Formula & Symmetry & Theory & Result \\
\hline
triclinic C$_{15}$H$_{15}$N$_5$O$_2$ & No. 2 & r2SCAN+rVV10 & electron mass (along [011]) 3.8 m_e; electron mass (at 16° from [110]) 48 m_e \\
Cu3HfS4 & Amm2 & r2SCAN meta-GGA & states at the Fermi level per eV per atom of its element (Cu 3d) 0.57; states at the Fermi level per eV per atom of its element (Hf 5d) 0.13; states at the Fermi level per eV per atom of its element (S 3p) 0.50 \\
MgPd3Au2 & Cmmm & r2SCAN meta-GGA & formation energy -0.41 eV per atom \\
monoclinic C$_6$Nb$_2$Sc$_3$W & No. 12 & r2SCAN meta-GGA & electrons per atom (filled shells, Sc 3d) 1.8; electrons per atom (filled shells, Nb 4d) 3.8; electrons per atom (filled shells, W 5d) 4.4; electrons per atom (filled shells, C 2p) 3.3; band centre from the Fermi level (filled shells, C 2p) -3.32 eV \\
La2TiVS6 & P21/c & r2SCAN shifted to the HSE06 gap & computed onset above band gap 0.18 eV; onset of direct absorption at 10 per μm 1.48 eV; efficiency of an ideal solar cell 0.5 μm thick by direct absorption 26.9 % \\
tetragonal Ge$_2$IrRuY & No. 119 & r2SCAN meta-GGA & resistivity times mean free path along worst axis 21.4 ×10⁻¹⁶ Ω m² \\
rhombohedral BiGdSe$_3$ & No. 160 & r2SCAN+rVV10 & net magnetic moment 0.00 μB per atom \\
monoclinic FHgO$_4$Tc & No. 12 & r2SCAN+rVV10 & mean electron effective mass 1.70 electron masses \\